DFT results

Q: What does HSE06 give for the hydrogen–oxygen-vacancy complex in the vicinity of the Si(001)–Si<sub>4</sub>O<sub>5</sub>N<sub>2</sub> interface (d<sub>int</sub> = 0.6 Å (in a-Si<sub>4</sub>O<sub>5</sub>N<sub>2</sub>, from interface #1)) (remark: one site in one model; shallow levels aren't counted)?
A: The energetically favored charge state with E<sub>F</sub> at the VBM of silicon is 1 e and the stable defect charge at the n-type limit of the Si gap (E<sub>F</sub> = E<sub>CBM</sub>) is -1 e.

Task: estimate the r²SCAN result for the near-interfacial Au_Si defect with H incorporated in SiO<sub>2</sub>-on-Si(001) (depth in Si = 3.6 Å, relative to interface 1) (remark: one site in one model; shallow levels aren't counted).
Answer: energetically favored charge state with E<sub>F</sub> at the VBM of silicon 0.00 e and stable defect charge at the n-type limit of the Si gap (E<sub>F</sub> = E<sub>CBM</sub>) -1 e

Task: estimate the HISS result for the hydrogen–nitrogen-vacancy complex in the vicinity of the Si(001)–Si<sub>3</sub>N<sub>4</sub> interface (d<sub>int</sub> = 3.7 Å (in a-Si<sub>3</sub>N<sub>4</sub>, from interface #1)) (remark: one site in one model; shallow levels aren't counted; the passivant doesn't stay bonded at the defect; its depth differs with its charge).
Answer: energetically favored charge state with E<sub>F</sub> at the VBM of silicon 2 e and stable defect charge at the n-type limit of the Si gap (E<sub>F</sub> = E<sub>CBM</sub>) 0.00 e

Task: estimate the HSE06 result for the fluorine–oxygen-vacancy complex in the vicinity of the Si(001)–HfO<sub>2</sub> interface (interface 1 (upper Si(001) against HfO<sub>2</sub>) + 1.1 Å into a-HfO<sub>2</sub>) (remark: one site in one model; shallow levels aren't counted; includes a wider rearrangement of the stack).
Answer: energetically favored charge state with E<sub>F</sub> at the VBM of silicon 1 e and stable defect charge at the n-type limit of the Si gap (E<sub>F</sub> = E<sub>CBM</sub>) -1 e